Calculated properties

HSE06 on r²SCAN geometries run on InGaZnO₄ in a low-density amorphous state at 5.53 g/cm³, O atom (bonded to 1 In, 1 Ga and 1 Zn; to 1 In, 1 Ga and 2 Zn without the defect; 3.46 Å from the defect) at interstitial H (charge -1; as a hydroxyl; nearest metals Zn at 2.4 Å, Zn at 2.5 Å, Zn at 2.7 Å, In at 3.2 Å and Ga at 3.3 Å) (remark: such values missed their lab check; a learned potential made the glass; it may ionize in a larger cell; metals trap two of the electrons, and in HSE06 such forms are almost never as stable as charge +1; includes a lasting rearrangement of the glass) finished: ¹⁷O quadrupole coupling constant (C_Q) = -5.36 MHz